tetragonal Al₃Ni₂Mn (P4/mmm); r²SCAN; a-axis lattice constant: 2.821 Å; unit cell dimension c: 9.365 Å